Computed values

| Formula | Symmetry | Case | Method | Remark | Mean distance from the doped site to its 24 nearest neighbours [Å] |
|---|---|---|---|---|---|
| YB6 | Pm-3m | Ru substituting for Y, 1 in 8 | r²SCAN | doubtful: the cells may differ in a second way, such as a distortion that only some of them made, so their differences needn't come from the stated change | 3.042 |